With PBEsol, we obtain for MgZnSnGeO6 (R3) a lattice constant a of 5.150 Å and a cell length c of 13.90 Å.

Calculations on a neutral Zn antisite on the Cd site in CdZn$_2$Te$_3$ (P3m1) (calculated in a cell of 24 atoms) with HSE06 yield a computed largest eigenvalue gap in the neighborhood of the Fermi level of 1.733 eV and a computed energy gap between occupied and unoccupied states of 1.733 eV.